Crystal, Space group, System, Method, Remark, Result
antipolar o-ZrO₂ (Pbca) with 12.5% Gd cation substitution compensated by 3.12% vacancies on the O sublattice, -, "0% biaxial strain relative to the polar phase's (001) plane, lowest-energy orientation for this phase, one Zr₂₈Gd₄O₆₂ SQS cell", r2SCAN+rVV10, -, volume per cation site 34.78 Å³; mean in-plane stress (positive if tensile) 1.1 GPa
dinickel silicide, Pnma, "ruthenium diffusing by the vacancy mechanism, Ni sublattice, paired with V_Ni, lattice parameters b < a < c", DFT-r2SCAN, not checked against measurements, solute-vacancy binding energy (positive if they attract) 0.13 eV
protolysis reaction Ti(CH₃)Cl₃(g) + CH₃CH(CH₃)OH(g) → Ti(CH₃CH(CH₃)O)Cl₃(g) + CH₄(g), -, -, transition-state theory with Eckart tunneling on CCSD(T)//ωB97X-D3(BJ), "the same calculation in ωB97M-V missed its lab check on rates; its basis overbinds saddles with such heavy atoms, so the barrier is probably too low", "log10 of the rate constant in cm³ molecule⁻¹ s⁻¹ (100 °C, high-pressure limit) -19.4; log10 of the rate constant in cm³ molecule⁻¹ s⁻¹ (200 °C, high-pressure limit) -18.8; log10 of the rate constant in cm³ molecule⁻¹ s⁻¹ (300 °C, high-pressure limit) -18.3; log10 of the rate constant in cm³ molecule⁻¹ s⁻¹ (400 °C, high-pressure limit) -17.9"
reaction Ru(CH2CHCHCH2)(PhEt)(g) → Ru(s) + cyclo[C(CHCH2)CHCHCHCHCH](g) + 2 C2H4(g), -, PhEt: ethylbenzene, CCSD(T) with measured sublimation enthalpies, -, reaction enthalpy at 298 K 0.62 eV
"bare tetragonal SrTiO3(001), TiO2-ended", -, "ordered monolayer of the carboxylic acid C11H5F17O2 (R-COOH → RCOO* + H*, R = 1H,1H,2H,2H-perfluorodecyl, H* on a surface anion), molecules packed at 3.3 per nm², 1 to a cell", rev-vdW-DF2, this kind of calculation missed its lab check; such changes were mostly too negative, "change in work function on coating (the step in the vacuum level, with no band bending) 0.86 eV"
CdMg₃Te₄, P4̄3m, "arsenic dopant on a tellurium site, ordered phase of the alloy", r2SCAN+rVV10, -, Bader charge of the As atom (defect charge +1) -1.35 e; Bader charge of the As atom (defect charge -1) -1.83 e
diamond (111) (H-terminated apart from the reacting site), -, "reaction H(g) + SiH2Cl* → SiH2* + HCl(g) (abstraction by a radical) at a surface C atom, H bonded to a neighbouring C, A = 0.88 nm² per cell", transition-state theory on RPBE//r2SCAN+rVV10, r2SCAN+rVV10 missed its lab check on barriers, "log10 of the rate of crossing the barrier in s⁻¹ (from the gas at 1 Torr, per free site, 700 °C) 3.8; log10 of the rate of crossing the barrier in s⁻¹ (from the gas at 1 Torr, per free site, 900 °C) 4.1; log10 of the rate of crossing the barrier in s⁻¹ (from the gas at 1 Torr, per free site, 1100 °C) 4.3"
"H_i near the SiO₂/GaN interface, both polar faces of GaN", -, "N-face (0001̄) GaN/SiO₂ interface 2, 4.8 Å on the GaN side, bonded to 1 N in charge state +1, to 3 Ga in charge state -1", DFT-HSE06, one site in one model; a metastable level; this method missed its lab check, vertical level above valence band of GaN (charge 0 to -1) 3.08 eV; relaxation energy after the vertical transition (charge 0 to -1) 1.10 eV; vertical level above valence band of GaN (charge -1 to 0) 1.09 eV; relaxation energy after the vertical transition (charge -1 to 0) 0.89 eV; mass-weighted displacement ΔQ between the charge states (0/-1) 2.3 amu^½ Å
CuCl(110), -, "reaction Cu* + Cl* + HI(g) → Cu vacancy + CuI(g) + HCl(g) at a top Cu atom (originally bonded to 3 Cl), 1.60 nm^2 surface supercell", RPBE//r2SCAN+rVV10, "r2SCAN+rVV10 missed its lab check on which materials etch; the whole slab distorted, so it may not be the real surface", overall reaction energy per atom removed 1.15 eV
rutile tin dioxide, -, "zinc-antimony pair (Zn_Sn–Sb_Sn), charge +1, spin 1, about C1 symmetry, nucleus: O with 2 Sn at 2.14 to 2.16 Å and 1 Zn at 2.29 Å, with the most spin", DFT-HSE06, -, principal ¹⁷O hyperfine value (smallest in size) 41.6 MHz; principal ¹⁷O hyperfine value (middle in size) 42.2 MHz; principal ¹⁷O hyperfine value (largest in size) -159 MHz; core-polarization part of the isotropic ¹⁷O hyperfine coupling 57.8 MHz
m-zirconia, -, "tantalum-calcium pair (Ta_Zr–Ca_Zr), charge -2, spin 1/2, about C1 symmetry, nucleus: Zr with 7 O at 2.06 to 2.27 Å, 3.43 Å from the atom with the most spin", DD-PBE0 on HSE06 geometries, hardly checked against measurements for such a metal; the isotropic part is numerically unsure by about 3 MHz; the isotropic part lacks core polarization, isotropic ⁹¹Zr hyperfine coupling a -11.1 MHz
atomic I on Cp-precovered Rh(111) (1.9 Cp/nm²), -, cell cross-section 1.57 nm^2, rev-vdW-DF2, -, net Bader charge on the adsorbate -0.12 e; work function change on adsorption -0.04 eV; highest harmonic wavenumber of the adsorbate 117 cm-1